When Zn2Ca2Sr3Ba5 (space group Imm2) is calculated with DFT-PBEsol, the cell volume per atom is 44.4 A^3/atom.

When the InPdBa (001) surface (space group C2/m) (11.4 Å thick film) is calculated with HISS, the calculated band gap is 0.00 eV.

When Hf substituting for Zr (site 1 of 2) in Zr3NbC4 (space group Cmmm) (1 in 12) is calculated with BEEF-vdW, the D(E) averaged from about 0.4 eV below to about 0.4 eV above E_F is 0.256 states/eV per atom.

When a substitutional titanium atom in V (space group Im-3m) (Ti doping level: 12.5%) is calculated with PBEsol+DMFT, the maximum long-time d-shell magnetic moment in the paramagnetic phase is 0.458 μ_B and the largest instantaneous d-electron local moment is 1.972 μ_B.